Calculated properties

DFT (PBEsol) gives MgSnGe₂O₆ (001) (C2/c, monoclinic) (film thickness 10.7 Å) an E_vac − E_VBM of 5.95 eV.
DFT (PBEsol) gives Ga substituting for Ge (site 3 of 3) in Ge3Si (Pmma) (1 in 24) a substitutional energy of 0.31 eV.
HSE06 hybrid DFT gives Ti₂CO (P4/mmm, tetragonal) (remark: doubtful: it includes the strain energy of another functional's geometry) an energy of mixing ΔE_mix (reference states: TiC and TiO, both in space group Fm3̄m) of -132.9 meV per atom.
TM gives HfNi₆Sb (P4/mmm, tetragonal) a density of states within about 0.4 eV of the Fermi energy of 0.544 states/eV per atom.